Simulation summary

Compound & Space group & Case & Functional & Remark & Strain energy per atom [meV per atom] \\
\hline
HgCd5S3TeSe2 & Cm & -2.4% (001) biaxial strain, out-of-plane dimension fixed & GGA-PBEsol & doubtful: two programs disagree under PBEsol & 13.23 \\